Simulation summary

With HISS, we obtain for intermetallic ZrTa3Nb4 (space group P4/mmm) a mean density of states in a window of roughly ±0.4 eV centred on E_F of 1.177 states/eV per atom.
With HSE03, we obtain for Ti2Sn3SSe9 (space group Cm) a mean density of states in a window of roughly ±0.4 eV centred on E_F of 0.251 states/eV per atom.
With DFT (r2SCAN), we obtain for the neutral Cd vacancy (site 2 of 5) in Cd5ZnSTe5 (space group Pmm2) (24-atom cell) (remark: doubtful) a total spin magnetic moment of the cell of 0.409 Bohr magnetons and a largest atomic spin magnetic moment of 0.052 Bohr magnetons.
Calculations on the titanium tantalum niobium carbide TiTa2Nb2C4 (space group Cm) with PET-OMat-S (machine-learned potential) yield a bulk modulus B of 240 GPa.
Calculations on Sr2TeSe5 (space group Cmm2) with DFT (PBEsol) yield an onset of the high-absorption region (α ≥ 10/μm) of 1.553 eV, a reflectance at 589 nm of 48.24 %, a n(589 nm) of 5.086, a 589 nm extinction coefficient of 1.506, a n(193 nm) of 1.546 and a 193 nm extinction coefficient of 1.807.
With r2SCAN+D3(BJ)-ATM, we obtain for RbVP2S7 (space group C2) a largest atomic spin magnetic moment of 1.800 Bohr magnetons.
Calculations on the neutral Zn vacancy (next to 6 Sc and 3 Zn) in intermetallic ScZn2 (space group P-62m) (27-atom cell, Sc-rich) with DFT (r2SCAN) yield an E_form of 0.91 eV.
With PBEsol+D3(BJ), we obtain for a (10-11)-oriented intermetallic CaMg3 surface (space group P6_3/mmc) (15.7 Å film) (remark: doubtful: it includes the strain energy of another functional's geometry) a surface energy σ of 0.94 J/m2.
With hybrid DFT (HSE06), we obtain for a neutral Ti vacancy (site 1 of 2) in TaTi3C4 (space group Cmmm) (32-atom cell) a mean density of states in a window of roughly ±0.4 eV centred on E_F of 0.179 states/eV per atom.
Calculations on a (010)-oriented Sc2CoSiGe surface (space group C2/m) (7.9 Å film) with r2SCAN+rVV10 yield a mean density of states in a window of roughly ±0.2 eV centred on E_F of 0.847 states/eV per atom.
Calculations on the neutral Cd vacancy in cadmium iron oxide CdFe2O4 (space group I4_1/amd) (28-atom cell, from the pure elements) with hybrid DFT (HSE06) (remark: doubtful: it includes the strain energy of another functional's geometry) yield an E_form of 5.88 eV.
Calculations on the neutral Pd vacancy in intermetallic Sc4Pd2AuAg (space group R-3m) (32-atom cell, from the pure elements) with DFT (PBEsol) yield an E_form of 2.32 eV.